First-principles data

ZrTiP2Cl2, gallium-for-titanium substitution in a sheet, 1-in-6 replacement; DFT (LDA) (remark: doubtful); electron affinity: 6.1 eV
Na5Cl3I2 (C2/m), (100) surface, 18.4 Å film; DFT-PBEsol; ionization potential: 6.6 eV